First-principles data

At the HSE06 hybrid DFT level, a Ga dangling bond (backed by three As) with Ge in place of the Ga near the interface of Al2O3 on In0.5Ga0.5As(110) (0.8 Å into the In0.5Ga0.5As from interface 2, the lower (110) face of In0.5Ga0.5As against Al2O3) (remark: one site in one model; this method missed its lab check) shows an ε(+2/+1) − E_VBM, In0.5Ga0.5As of 0.01 eV and an ε(+1/0) − E_VBM, In0.5Ga0.5As of 0.20 eV.